Al₂Ba₃P₄ (C2/c), free carriers (electrons) by HSE06 + SOC -> peak relaxation-time-normalized power factor at 300 K 8.8 ×10¹⁰ W/(m K² s), peak relaxation-time-normalized power factor at 600 K 24 ×10¹⁰ W/(m K² s), peak relaxation-time-normalized power factor at 900 K 34 ×10¹⁰ W/(m K² s)
AgLaOTe (P4/nmm), free carriers (electrons) by r²SCAN + SOC -> peak relaxation-time-normalized power factor at 300 K 23 ×10¹⁰ W/(m K² s), peak relaxation-time-normalized power factor at 600 K 55 ×10¹⁰ W/(m K² s), peak relaxation-time-normalized power factor at 900 K 70 ×10¹⁰ W/(m K² s)
AlCl₃ (C2/m), free carriers (electrons) by HSE06 + SOC -> peak relaxation-time-normalized power factor at 300 K 9.8 ×10¹⁰ W/(m K² s), peak relaxation-time-normalized power factor at 600 K 25 ×10¹⁰ W/(m K² s), peak relaxation-time-normalized power factor at 900 K 35 ×10¹⁰ W/(m K² s)
InCdAgS₃ (Cm), free carriers (electrons) by r²SCAN + SOC (remark: The undoped crystal's own electrons and holes change the coefficient by 10 μV/K or more up to 10¹⁸ per cm³ at 900 K, and the second set's often at heavier doping and lower temperature too. Those values hang on the gap, and on giving electrons and holes the same relaxation time. r2SCAN usually makes a gap too narrow. HSE06 gives these bands a gap of 1.25 eV) -> peak relaxation-time-normalized power factor at 300 K 1.4 ×10¹⁰ W/(m K² s), peak relaxation-time-normalized power factor at 600 K 3.9 ×10¹⁰ W/(m K² s), peak relaxation-time-normalized power factor at 900 K 7.2 ×10¹⁰ W/(m K² s)
CdSb2 (I4122), holes by HSE06 + SOC -> peak relaxation-time-normalized power factor at 300 K 25 ×10¹⁰ W/(m K² s), peak relaxation-time-normalized power factor at 600 K 61 ×10¹⁰ W/(m K² s), peak relaxation-time-normalized power factor at 900 K 84 ×10¹⁰ W/(m K² s)
Ba4PtO6 (R-3c), holes by HSE06 + SOC -> peak relaxation-time-normalized power factor at 300 K 4.2 ×10¹⁰ W/(m K² s), peak relaxation-time-normalized power factor at 600 K 6.2 ×10¹⁰ W/(m K² s), peak relaxation-time-normalized power factor at 900 K 7.4 ×10¹⁰ W/(m K² s)
CdHg₂MgS₄ (I4̄2m), free carriers (electrons) by r²SCAN + SOC -> peak relaxation-time-normalized power factor at 300 K 1.5 ×10¹⁰ W/(m K² s), peak relaxation-time-normalized power factor at 600 K 4.1 ×10¹⁰ W/(m K² s), peak relaxation-time-normalized power factor at 900 K 7.5 ×10¹⁰ W/(m K² s)
LiSrSb (Pnma), electrons by r²SCAN + SOC (remark: The undoped crystal's own electrons and holes change the coefficient by 10 μV/K or more up to 10¹⁸ per cm³ at 900 K, and the second set's often at heavier doping and lower temperature too. Those values hang on the gap, and on giving electrons and holes the same relaxation time. r2SCAN usually makes a gap too narrow. HSE06 gives these bands a gap of 1.01 eV) -> largest ratio of power factor to scattering time at 300 K with a thermopower of at least 100 μV/K in magnitude 8.7 ×10¹⁰ W/(m K² s)
beta-PbO₂ (P4₂/mnm), p-type carriers by r²SCAN + SOC (remark: The undoped crystal's own electrons and holes change the coefficient by 10 μV/K or more up to 10²⁰ per cm³ at 300 K, up to 10²¹ at 600 K and up to 10²¹ at 900 K, and the second set's often at heavier doping and lower temperature too. Those values, of which some even have their sign reversed, hang on the overlap, and on giving electrons and holes the same relaxation time. r2SCAN can close a real gap) -> peak relaxation-time-normalized power factor at 300 K 14 ×10¹⁰ W/(m K² s), peak relaxation-time-normalized power factor at 600 K 33 ×10¹⁰ W/(m K² s), peak relaxation-time-normalized power factor at 900 K 27 ×10¹⁰ W/(m K² s)
AgInTeSe (Cc), electrons by HSE06 + SOC -> peak relaxation-time-normalized power factor at 300 K 1.1 ×10¹⁰ W/(m K² s), peak relaxation-time-normalized power factor at 600 K 3.1 ×10¹⁰ W/(m K² s), peak relaxation-time-normalized power factor at 900 K 5.6 ×10¹⁰ W/(m K² s)
SnGeO₄ (I4₁md), p-type carriers by r²SCAN + SOC -> peak relaxation-time-normalized power factor at 300 K 4.9 ×10¹⁰ W/(m K² s), peak relaxation-time-normalized power factor at 600 K 14 ×10¹⁰ W/(m K² s), peak relaxation-time-normalized power factor at 900 K 24 ×10¹⁰ W/(m K² s)
low-BaSi₂O₅, p-type carriers by HSE06 + SOC -> peak relaxation-time-normalized power factor at 300 K 17 ×10¹⁰ W/(m K² s), peak relaxation-time-normalized power factor at 600 K 21 ×10¹⁰ W/(m K² s), peak relaxation-time-normalized power factor at 900 K 20 ×10¹⁰ W/(m K² s)
ZnSb₂F₈ (C2/m), free carriers (electrons) by HSE06 + SOC -> peak relaxation-time-normalized power factor at 300 K 20 ×10¹⁰ W/(m K² s), peak relaxation-time-normalized power factor at 600 K 43 ×10¹⁰ W/(m K² s), peak relaxation-time-normalized power factor at 900 K 55 ×10¹⁰ W/(m K² s)
TmP₅ (P2₁/m), p-type carriers by r²SCAN + SOC (remark: The undoped crystal's own electrons and holes change the coefficient by 10 μV/K or more up to 10¹⁹ per cm³ at 600 K and up to 10²⁰ at 900 K, and the second set's often at heavier doping and lower temperature too. Those values, of which some even have their sign reversed, hang on the gap, and on giving electrons and holes the same relaxation time. r2SCAN usually makes a gap too narrow. In the DFT code and without spin-orbit coupling, HSE06 gives these bands a gap of 0.69 eV) -> largest ratio of power factor to scattering time at 300 K with a thermopower of at least 100 μV/K in magnitude 3.4 ×10¹⁰ W/(m K² s), largest ratio of power factor to scattering time at 600 K with a thermopower of at least 100 μV/K in magnitude 15 ×10¹⁰ W/(m K² s)
Rb₂GeSi₃O₉ (P6₃/m), free carriers (electrons) by HSE06 + SOC -> peak relaxation-time-normalized power factor at 300 K 2.8 ×10¹⁰ W/(m K² s), peak relaxation-time-normalized power factor at 600 K 7.5 ×10¹⁰ W/(m K² s), peak relaxation-time-normalized power factor at 900 K 14 ×10¹⁰ W/(m K² s)
Ta₃SnS₆ (P6₃/mcm), p-type carriers by HSE06 + SOC -> peak relaxation-time-normalized power factor at 300 K 1.3 ×10¹⁰ W/(m K² s), peak relaxation-time-normalized power factor at 600 K 4.8 ×10¹⁰ W/(m K² s), peak relaxation-time-normalized power factor at 900 K 10 ×10¹⁰ W/(m K² s)
CdSb-type ZnSb, free carriers (electrons) by r²SCAN + SOC (remark: The undoped crystal's own electrons and holes change the coefficient by 10 μV/K or more up to 10¹⁹ per cm³ at 600 K and up to 10¹⁹ at 900 K, and the second set's often at heavier doping and lower temperature too. Those values hang on the gap, and on giving electrons and holes the same relaxation time. r2SCAN usually makes a gap too narrow. HSE06 gives these bands a gap of 0.57 eV) -> peak relaxation-time-normalized power factor at 300 K 16 ×10¹⁰ W/(m K² s), peak relaxation-time-normalized power factor at 600 K 57 ×10¹⁰ W/(m K² s), peak relaxation-time-normalized power factor at 900 K 100 ×10¹⁰ W/(m K² s)
HgAg₂SiS₄ (Pmn2₁), free carriers (electrons) by r²SCAN + SOC -> largest ratio of power factor to scattering time at 900 K with a thermopower of at least 100 μV/K in magnitude 8.9 ×10¹⁰ W/(m K² s)
AgBiZrS4 (Imma), holes by HSE06 + SOC -> peak relaxation-time-normalized power factor at 300 K 11 ×10¹⁰ W/(m K² s), peak relaxation-time-normalized power factor at 600 K 29 ×10¹⁰ W/(m K² s), peak relaxation-time-normalized power factor at 900 K 41 ×10¹⁰ W/(m K² s)
K₄SiO₄ (P2₁/c), free carriers (electrons) by HSE06 + SOC -> peak relaxation-time-normalized power factor at 300 K 2.9 ×10¹⁰ W/(m K² s), peak relaxation-time-normalized power factor at 600 K 8.2 ×10¹⁰ W/(m K² s), peak relaxation-time-normalized power factor at 900 K 14 ×10¹⁰ W/(m K² s)
monoclinic InSe, p-type carriers by r²SCAN + SOC -> largest ratio of power factor to scattering time at 300 K with a thermopower of at least 100 μV/K in magnitude 6.9 ×10¹⁰ W/(m K² s), largest ratio of power factor to scattering time at 600 K with a thermopower of at least 100 μV/K in magnitude 26 ×10¹⁰ W/(m K² s)
WCu₂O₄ (P1̄), free carriers (electrons) by HSE06 + SOC (remark: The electrons are so heavy that they may hop rather than move in bands, which the calculation assumes) -> peak relaxation-time-normalized power factor at 300 K 7.0 ×10¹⁰ W/(m K² s), peak relaxation-time-normalized power factor at 600 K 10 ×10¹⁰ W/(m K² s), peak relaxation-time-normalized power factor at 900 K 11 ×10¹⁰ W/(m K² s)
AsS₂ (P1̄), p-type carriers by r²SCAN + SOC -> peak relaxation-time-normalized power factor at 300 K 28 ×10¹⁰ W/(m K² s), peak relaxation-time-normalized power factor at 600 K 55 ×10¹⁰ W/(m K² s), peak relaxation-time-normalized power factor at 900 K 70 ×10¹⁰ W/(m K² s)
Ti₂La₂O₅Se₂ (C2/m), p-type carriers by HSE06 + SOC -> largest ratio of power factor to scattering time at 900 K with a thermopower of at least 100 μV/K in magnitude 12 ×10¹⁰ W/(m K² s)